DFT results

An N atom (bonded to 2 C and Si) of intact adsorbed SiH3(NiPr2) on TiN(100) (clean surface) (0.86 nm⁻² coverage) was studied in PBEsol ΔSCF on r2SCAN+rVV10 geometries (remark: not checked against measurements; the hole is probably overscreened in this small cell), where its vacuum-referenced N 1s BE shift (adsorbate-free substrate's work function added) from the gas-phase SiH3(NiPr2) value for N with bonds to 2 C and Si equals -1.61 eV.

Within rev-vdW-DF2//r2SCAN+rVV10, the reaction B (adatom) + Si (top layer) → B (top layer) + Si (adatom) (an adatom's exchange into the top layer) on clean 2×1 surface of pseudomorphic Si0.5Ge0.5(001) with the Si in-plane lattice parameter (in-plane strain −2.0%) (2.36 nm² supercell) (remark: not checked against measurements; one random arrangement of the alloy) is found to have a barrier height of 0.62 eV and an activation energy of the reverse reaction of 1.16 eV.

A fluorine-for-oxygen substitution adjacent to a magnesium-for-hafnium substitution in monoclinic HfO2 [P21/c, No. 14] (O site (3 × Hf, 2.04–2.14 Å), q = -1) was studied in r2SCAN (remark: such values missed their lab check), where its initial-state O 1s BE shift vs. pristine bulk (one atom at 2.2 Å from the defect center, lower-valued of 2 distinct environments there) equals -0.77 eV, its initial-state chemical shift of the oxygen 1s binding energy, referenced to the perfect lattice, for the atom with the higher value of 2 distinct kinds lying 2.2 Å from the centre of the defect equals -0.69 eV, its O 1s XPS binding energy shift from the pristine host (initial-state approximation, one atom 2.3 Å away from the defect center) equals -0.56 eV, its O 1s XPS binding energy shift from the pristine host (initial-state approximation, one atom 2.6 Å away from the defect center) equals -0.73 eV, its O 1s XPS binding energy shift from the pristine host (initial-state approximation, one atom 2.7 Å away from the defect center) equals -0.66 eV and its initial-state O 1s BE shift vs. pristine bulk (one atom at 3.2 Å from the defect center, lower-valued of 2 distinct environments there) equals -0.51 eV.

The reaction O-[C4H12NSi]* + Ru(EtCp)(dmpd) → O-Ru(EtCp)* + [C4H12NSi]dmpd (Ru(EtCp)(dmpd) = (2,4-dimethylpentadienyl)(ethylcyclopentadienyl)ruthenium) at a full inhibitor layer of bis(dimethylamino)dimethylsilane (bound by SiMe2(NMe2)2 + H* → SiC4H12N* + C2H7N; 2.1 per nm²), less one molecule per cell, on amorphous SiO2 with 4.1 OH per nm² (1.45 nm² cell, gas at 10 Pa) was studied in transition-state theory on HSE06-D3(BJ)//r2SCAN+rVV10 (remark: not checked against measurements; from a constrained structure, not a true saddle; one patch of a glass that a learned potential made; the reference layer relaxed to a lower form; the slab has a lower form; with estimated vibrations), where its log10[k(250 °C)/s⁻¹] for the adsorbed precursor state reacting equals -24.3.

CH3C(CH2)CH3 adsorbed on N-terminated ε-TaN(10-11) was studied in rev-vdW-DF2, where its shortest C–Ta bond length between adsorbate and surface equals 2.27 Å, its shortest H–Ta bond length between adsorbate and surface equals 2.17 Å and its longest C-C bond length in the adsorbate equals 1.53 Å.

An O atom (bonded to 2 Ga and 2 Zn; 3.27 Å from the defect) at an O vacancy holding one H (charge -1; as H on metal; the missing O was bonded to 2 In, 1 Ga and 1 Zn; nearest metals In at 1.3 Å, In at 2.1 Å, Ga at 2.3 Å, Zn at 2.7 Å and Ga at 3.4 Å) in InGaZnO4 quenched into the amorphous state at 3 K ps⁻¹ was studied in r2SCAN (remark: such values missed their lab check; a learned potential made the glass; metals trap two of the electrons, and in HSE06 such forms are almost never as stable as charge +1), where its NQCC C_Q for ¹⁷O equals 2.65 MHz and its asymmetry ηQ of the quadrupole coupling tensor equals 0.64.

Within HSE06 on r2SCAN geometries, an O atom (bonded to 3 Ga; 2.64 Å from the defect) at interstitial H (charge +1; as a hydroxyl; nearest metals Ga at 2.5 Å, Ga at 2.5 Å, In at 2.6 Å, Ga at 2.9 Å and Ga at 3.3 Å) in a-InGaZnO (In:Ga:Zn = 1:2:1) (remark: such values missed their lab check; a learned potential made the glass) is found to have a NQCC C_Q for ¹⁷O of 4.56 MHz.

the first intermediate in the aqueous cleavage of the Si-N bond of Si(NH2)3-NHSiH3 (a cluster model of silicon nitride) by water (helped by F⁻) (3 further explicit waters, etchant at 1 mol/L, associative path; at this point: adduct) was studied in ωB97M-V/SMD//B3LYP-D4, where its Wiberg index of the scissile Si–N bond to the leaving group equals 0.74, its IAO atomic charge at the Si centre equals 1.71 e, its leaving N atom charge (IAO) equals -1.17 e and its Si-O Wiberg bond order (new bond) equals 0.60.

Within ωB97M-V/C-PCM//B3LYP-D4, the aqueous-phase peroxyacetic acid oxidation of the Si-H bond in a Si(SiH3)(SnH3)(OH)-H cluster representing SiGeSn (3 extra explicit H2O, [etchant] = 1 M, multistep oxidation pathway) (remark: this method missed its lab check) is found to have a Gibbs free energy barrier at 25 °C (largest rise from the reactants or any preceding minimum) of 120.5 kJ/mol and a base-10 logarithm of the per-bond Eyring rate in s⁻¹ at 25 °C and an etchant concentration of 1 mol L⁻¹ of -8.3.

The band of the Si-Si stretch of SiH2 bonded to two Si (mixed with the motion of the slab's own bonds; Si-Si stretch of SiH2 bonded to Si; one mode per cell) at the reacting site after the step Si2H6(g) → Si2H5* + H* (at the two atoms of one dimer (bare Si and bare Si)) on clean Si(001)-2×1 (2.4 nm² cell) was studied in PBEsol (remark: not checked against measurements; the product may have lower forms), where its IIR per cell (E ⊥ surface) equals 0.1 km/mol.

One C atom captured by the Si monovacancy in TiSi [Pnma, No. 62] (C coordinated by 7 Ti and 2 Si, vacancy formation energy included, C from CH4 releasing H2, removed Si referenced to elemental Si) was studied in PBEsol on rescaled r2SCAN geometries (remark: not checked against measurements), where its dissolution energy neglecting zero-point vibrations equals 3.40 eV and its heat of solution with the ZPE correction calculated in r2SCAN equals 2.79 eV.

An F atom (bonded to 2 Cu of the surface) of intact adsorbed IF5 on clean Cu(111) (1.14 nm⁻² coverage) was studied in r2SCAN ΔSCF on r2SCAN+rVV10 geometries (remark: its lab check passed, but had no case like this; partly dissociated, with a bond stretched by over 18%), where its F 1s core-electron binding energy (CEBE) from EF on a scale anchored to one measured line equals 683.00 eV.

SiF4 adsorbed on Si-terminated hexagonal MoSi2(10-11) was studied in optB88-vdW//rev-vdW-DF2 (remark: the same calculation in rev-vdW-DF2 missed its lab check), where its adsorption energy (negative values indicate binding) equals -0.30 eV and its formation energy referenced to gas-phase HF, SiH4 and H2 equals -5.65 eV.

Within ωB97M-V/SMD//B3LYP-D4, the aqueous cleavage of the Si-O bond of Si(OH)3-OSiH3 (a cluster model of SiO2) by H3PO4 with H3O⁺ (3 further explicit waters, etchant at 1 mol/L, its parts already together, associative path) (remark: this method missed its lab check; a lower path may exist) is found to have a gas-phase electronic contribution to the activation free energy at 25 °C of 13.8 kJ/mol, a solvation contribution to the Gibbs free energy of activation (implicit solvent, 25 °C) of -15.9 kJ/mol, a zero-point energy contribution to the Gibbs free energy of activation at 25 °C of 8.6 kJ/mol, a thermal enthalpy contribution to the Gibbs free energy of activation at 25 °C of -3.6 kJ/mol and a −TΔS‡ at 25 °C of 64.2 kJ/mol.

Within r2SCAN-D4//PBE0-D3(BJ), the gas-phase reaction Si(NMe2)3(NEtMe) → Si(NHMe)(NMe2)3 + C2H4 (remark: not checked against measurements) is found to have a ΔH^‡(298 K), single step of 274.3 kJ/mol.

the gas-phase ion-pair dissociation e⁻ + RuO4 → RuO3⁺ + O⁻ + e⁻ was studied in B2GP-PLYP-D3(BJ)//ωB97X-D3(BJ) (remark: not checked against measurements; the double hybrid and the other functionals disagree; spin-contaminated), where its minimum energy thermochemically required for the reaction at 0 K equals 15.98 eV.